First-principles data

When Te2I (#47) is calculated with optB86b-vdW, the magnetic moment is 0.00 μB/atom.
When Li10PbSi2O10 (C2/m) is calculated with r2SCAN meta-GGA, the density-of-states mass of the electrons is 1.93 mₑ, the electron mass in the lightest direction is 0.93 mₑ, the electrons' distance to the next band at their edge is 0.92 eV, the density-of-states mass of the holes is 6.67 mₑ, the hole mass in the lightest direction is 2.68 mₑ and the holes' distance to the next band at their edge is 0.74 eV.
We ran r2SCAN meta-GGA on Mg2BaGe2O7 (#15) (no spin) and found that its density is 4.37 g/cm³ and its cohesive energy is 5.27 eV/atom.
When Pd5Cs6Se12 (#2) is calculated with HSE06 hybrid DFT, the calculated least direct gap is 1.70 eV.